PBE gives orthorhombic Rh2ZnGe3 (space group Fmm2, No. 42) a volume of 16.1 Å³/atom. PW91 predicts that monoclinic PdNiSi2 (space group P21/m, No. 11) (+1.5% biaxial strain in the (001) plane) has a density of states within about 0.2 eV of the Fermi level of 0.316 states/eV per atom, an energy relative to the unstrained cell of 4.219 meV/atom and a mean in-plane stress, positive in tension of 3.287 GPa. HSE06 predicts that orthorhombic HfZr2SiO8 (space group Amm2, No. 38) (on the lattice of HfZr2GeO8) has a calculated smallest direct gap of 5.150 eV. r2SCAN+D3(BJ) predicts that monoclinic ZrCl4 (space group P2/c, No. 13) (remark: doubtful) has a mean electron effective mass of 3.19 m_e.